Crystal & Case & Theory & Remark & Bonded O–C distance [angstrom] & O(adsorbate)-Al(surface) bond distance [angstrom] & Vertical distance above the highest heavy atom of the adsorbate-free surface [angstrom] \\
\hline
clean (0001)-oriented α-Al$_2$O$_3$ surface & O atom (bonded to C, and to Al of the surface) of intact adsorbed HCOOH, surface concentration Γ = 0.73 nm⁻² & r2SCAN+rVV10 & at best metastable, as a reacted form is lower & 1.23 & 1.90 & 2.2 \\